Compound & Symmetry & Case & Method & Remark & Result \\
\hline
Si(111)–SiO$_{2}$ interface model 2 & - & mean line of the regular Si atoms inside the amorphous SiO2 in a stack & HSE06 ΔSCF & one small model of the interface; includes this model's interface dipole & core-level Si 2p binding energy (from the valence band maximum of Si, calibrated to one measured line) 103.17 eV \\
Bi-atom interstitial in amorphous SiCN:H film material with hydrogen concentration of 39 at.% & - & charge +1 e, most stable site in each amorphous cell, cell-averaged & DFT-r2SCAN & this method missed its lab check; the glass is a bond-switching model & distance from Bi to its nearest atom 2.19 Å \\
gas-phase dissociative electron attachment e⁻ + c-C4H8 → C4H7 (SMILES [CH]1CCC1) + H⁻ & - & parent molecule: cyclobutane & r2SCAN-D4//ωB97X-D3(BJ) & not checked against measurements & thermochemical threshold energy at 0 K 3.27 eV \\
polar orthorhombic (Pca2_1) HfO$_{2}$, Y on 12.5% of cation sites, Ce on 6.25% of cation sites, compensating O vacancies on 3.12% of O sites & - & fully relaxed Hf$_{26}$Y$_{4}$Ce$_{2}$O$_{62}$ supercell, one special quasi-random structure & DFT (LDA) & the polar phase is strongly distorted & lattice constant a 5.170 Å; lattice constant b 5.065 Å; lattice constant c 5.072 Å \\
polar o-phase (Pca21) HfO$_{2}$ (111) film with 6 layers of metal ions and vacuum on both sides & - & polar axis along c, 1×2 cell, OH⁻ added to the positive face and H⁺ to the negative face, 2 of each per 90 Å² cell & r2SCAN+rVV10 & not checked against measurements & mean bond length of O bound to 2 cations (at the polarization's positive face) 2.02 Å; mean Bader charge of O bound to 2 cations (at the polarization's positive face) -1.29 e; mean bond length of O bound to 3 cations (at the polarization's positive face) 2.17 Å; mean Bader charge of O bound to 3 cations (at the polarization's positive face) -1.33 e; mean bond length of O bound to 4 cations (at the polarization's positive face) 2.18 Å; mean Bader charge of O bound to 4 cations (at the polarization's positive face) -1.34 e \\
gaseous CuH(vtms) & - & name: hydrido(vinyltrimethylsilane)copper & B2GP-PLYP-D3(BJ)//ωB97X-D3(BJ) & not checked against measurements & adiabatic ionization energy (the cation is rearranged) 7.62 eV; adiabatic electron affinity 0.39 eV; anion vertical detachment energy 0.65 eV \\
gaseous ClCN & - & name: cyanogen chloride & r2SCAN-D4//ωB97X-D3(BJ) & - & adiabatic ionization energy 11.94 eV \\
aqueous equilibrium [Cu(NH3)2]⁺ + NH3 + H2O ⇌ [Cu(NH3)3(H2O)]⁺ & - & - & PBE0-D3(BJ)/SMD//B3LYP-D4 with 12 explicit outer waters & the same calculation in ωB97M-V/SMD missed its lab check; the method's mean absolute error on like measurements is 2.2 log units & log10 of the binding constant at 25 °C 0.0 \\
the reaction CH3C(CH)O* + O* → CH3C(C)O* + OH* on Co(0001) & - & - & optB88-vdW//rev-vdW-DF2 & the same calculation in rev-vdW-DF2 missed its lab check & activation barrier from the separately adsorbed reactants 1.34 eV \\
gaseous PS2 & - & name: phosphorus disulfide & ωB97M-V//ωB97X-D3(BJ) & - & S 3p share of the extra electron's orbital in the relaxed anion 69 %; P 3p share of the extra electron's orbital in the relaxed anion 16 %; P 3s share of the extra electron's orbital in the relaxed anion 10 %; share of the extra electron's orbital in the relaxed anion that lies outside the free atoms' occupied shells 5 %; root-mean-square radius of the extra electron's orbital in the relaxed anion 2.0 Å \\
CoSi2 & Fm-3m & fluorite-type structure, in shear on (111) along [-1-12], other stresses relaxed & DFT-r2SCAN & past the peak, where the crystal may have given way; past the first instability in r2SCAN & strain energy (at 42.9% shear strain) 381.3 meV/atom \\
the gas-phase reaction AlH2(OMe) → AlH + MeOH & - & - & r2SCAN-D4//PBE0-D3(BJ) & not checked against measurements & reaction enthalpy at 298 K 274.3 kJ/mol \\
zinc-blende GaP & F-43m & H on P's site & DFT-r2SCAN & - & Bader charge of the H atom (defect charge +2) -0.43 e; Bader charge of the H atom (defect charge 0) -0.41 e; Bader charge of the H atom (defect charge -1) -0.39 e; Bader charge of the H atom (defect charge -2) -0.38 e \\
diamond cubic Si & Fd-3m & vanadium (V, which isn't a vacancy) on Si's site, charge 0, spin 1/2, about D2d symmetry, nucleus: Si with 4 Si at 2.35 to 2.36 Å, 5.98 Å from the atom with the most spin, mean of 8 alike & PBEsol on HSE06 geometries & the ground state is unsure; not a gapped ground state in this method; sensitive to the k-mesh; the isotropic part lacks core polarization & isotropic ²⁹Si hyperfine coupling a 2.31 MHz; axial ²⁹Si hyperfine coupling b (A∥ = a + 2b) 0.25 MHz \\
reaction [Pb(H$_{2}$O)$_{6}$]²⁺ + C$_{3}$H$_{2}$O$_{4}$²⁻ ⇌ [Pb(C$_{3}$H$_{2}$O$_{4}$)(H$_{2}$O)$_{3}$] + 3 H$_{2}$O in aqueous solution & - & ligand, in any protonation state: malonate & ωB97M-V/C-PCM//B3LYP-D4 with no outer waters & the same calculation in ωB97M-V/SMD missed its lab check & log10 of the binding constant at 25 °C 18.1 \\
a-InGaZnO$_{4}$ (low density, 5.24 g/cc) & - & O atom (bonded to 2 In, 1 Ga and 1 Zn; 3.01 Å from the defect) at an O vacancy (charge 0; the missing O was bonded to 2 Ga and 1 Zn; nearest metals Zn at 1.4 Å, Ga at 1.7 Å, Ga at 2.8 Å, Ga at 3.6 Å and In at 3.7 Å) & DFT-r2SCAN & not checked against measurements; a learned potential made the glass; with the core hole its sign may differ & initial-state O 1s binding-energy shift (relative to its element's mean in the defect-free film) 0.02 eV; initial-state O 1s binding-energy shift (relative to the same atom without the defect) 0.24 eV \\
pair of neutral Fe and Nb atoms in vacuum & - & lowest state found, impact parameter b = 0, vs. E$_{cm}$ & scalar-relativistic MP2 & not checked against measurements; less sure, as one determinant describes the pair poorly; far from CCSD(T), as second order isn't enough & distance of closest approach (at 1 eV) 1.363 Å; distance of closest approach (at 3 eV) 1.342 Å; distance of closest approach (at 10 eV) 1.283 Å; distance of closest approach (at 30 eV) 1.170 Å \\
PdAsSe & P213 & r2SCAN structure & PBEsol + Boltzmann transport with a constant mean free path & not checked against measurements & transverse orbital magnetoresistance Δρ/ρ (averaged over three axes, with field times mean free path at 100 T nm) 1.5 %; transverse orbital magnetoresistance Δρ/ρ (averaged over three axes, with field times mean free path at 1000 T nm) 43 %; longitudinal orbital magnetoresistance Δρ/ρ (averaged over three axes, with field times mean free path at 100 T nm) 0.58 %; longitudinal orbital magnetoresistance Δρ/ρ (averaged over three axes, with field times mean free path at 1000 T nm) 13 % \\
4H-SiC & P63mc & B on Si's site, on the 2b site with 4 C neighbours at a mean 1.89 Å & DFT-r2SCAN & - & Bader charge of the B atom (defect charge -1) 1.77 e \\
the gas-phase ion-pair formation e⁻ + PH2(NCO) → PH2⁺ + NCO⁻ + e⁻ & - & - & B2GP-PLYP-D3(BJ)//ωB97X-D3(BJ) & not checked against measurements & thermochemical threshold energy at 0 K 9.82 eV \\
gas-phase ion-pair formation e⁻ + Hf(MeCp)Me(OMe) → Hf(MeCp)Me⁺ + OCH3⁻ + e⁻ & - & - & r2SCAN-D4//ωB97X-D3(BJ) & not checked against measurements & thermochemical threshold energy at 0 K 9.62 eV \\
bixbyite Y$_{2}$O$_{3}$ & - & nitrogen–hydrogen defect pair (N$_{O}$–H$_{i}$), in the q = 0 charge state & DFT-r2SCAN & - & Bader charge of Y (one atom 4.7 Å from the defect's centre) 2.21 e; Bader charge of Y (one atom 4.8 Å from the defect's centre) 2.19 e; Bader charge of Y (one atom 5.5 Å from the defect's centre) 2.21 e \\
the gas-phase reaction MoOF4 → MoF4 + O & - & - & optB88-vdW//PBE0-D3(BJ) & not checked against measurements & reaction enthalpy at 298 K 661.9 kJ/mol \\
pair of neutral Co and Te atoms in vacuum & - & lowest state found, impact parameter b = 0, vs. E$_{cm}$ & scalar-relativistic MP2 & not checked against measurements & distance of closest approach (at 3 eV) 1.755 Å; distance of closest approach (at 10 eV) 1.561 Å; distance of closest approach (at 30 eV) 1.351 Å; distance of closest approach (at 100 eV) 1.094 Å \\
non-crystalline Ga-Zn oxide of metal composition Ga:Zn = 5:1 & - & O atom (bonded to 2 Ga and 1 Zn at 1.86 to 2.04 Å) (the lower in coupling of 2 such), pristine, quenched model 2 & r2SCAN with semicore states & such values missed their lab check; a learned potential made the glass & quadrupole coupling C_Q of ¹⁷O 5.38 MHz \\
bond scission of adsorbed NBN that gives BN* and N* on molybdenum (321) & - & - & RPBE//rev-vdW-DF2 & - & activation barrier from the adsorbed reactant 0.93 eV \\
gas-phase reaction Ti(NH2)(NMe2)3 → Ti(NMe2)3 + NH2 & - & - & a collision-limit estimate on r2SCAN-D4//PBE0-D3(BJ) & not checked against measurements & log10 of an upper bound on the high-pressure rate constant in s⁻¹ (200 °C) -23.6; log10 of an upper bound on the high-pressure rate constant in s⁻¹ (300 °C) -16.5; log10 of an upper bound on the high-pressure rate constant in s⁻¹ (400 °C) -11.5 \\
hydroxylated α-Al$_{2}$O$_{3}$(0001) surface with 15.3 bridging OH groups per nm² & - & band of the antisymmetric C-H stretch of CH3 bonded to O (5 modes per cell) at the reacting site after the step O-H* + Hf(OMe)4 → O-Hf(OMe)3* + MeOH, in-plane cell area of 1.4 nm² & r2SCAN+rVV10 & such values missed their lab check in r2SCAN+rVV10; the product may have lower forms & harmonic wavenumber of the band's lowest mode 2997 cm-1; harmonic wavenumber of the band's highest mode 3027 cm-1; harmonic wavenumber (as seen by a field normal to the surface) 3004 cm-1; harmonic wavenumber (as seen by a field parallel to the surface) 3019 cm-1 \\
gas-phase dissociation PMe2Ph → PMePh + CH3 & - & - & r2SCAN-D4//ωB97X-D3(BJ) & not checked against measurements & bond dissociation energy at 0 K 2.64 eV \\
C & Fd-3m & Cr migration by the interstitial mechanism, path: the lowest for long-range travel, charge 0 & DFT-PBEsol & a rival form or path lies close; the same calculation in r2SCAN missed its lab check & lowest principal value of the saddle's elastic dipole less the ground state's orientation average (positive if it expands the crystal) -17.0 eV; middle principal value of the saddle's elastic dipole less the ground state's orientation average (positive if it expands the crystal) 6.4 eV; highest principal value of the saddle's elastic dipole less the ground state's orientation average (positive if it expands the crystal) 14.9 eV \\
dangling bond on nitrogen bridging two silicon atoms, with hydrogen introduced, near the interface of a Si$_{2}$N$_{2}$O film on (001)-oriented Si & - & at a depth of 0.4 Å in amorphous Si$_{2}$N$_{2}$O from interface 1 & DFT-HSE06 & one site in one model; its depth differs with its charge & net spin moment (charge state +2) 0.00 μB \\
interstitial H in amorphous In-Ga-Zn oxide (In:Ga:Zn = 1:2:1) & - & charge +1, as a hydroxyl whose O is bonded to Ga at 1.93 Å, Ga at 1.93 Å, with the next O 2.2 Å from H & DFT-r2SCAN & a learned potential made the glass; this method's wavenumbers just missed their lab check & harmonic O-H stretch wavenumber 3656 cm-1; O-H bond length 0.970 Å; Bader charge of H 0.61 e \\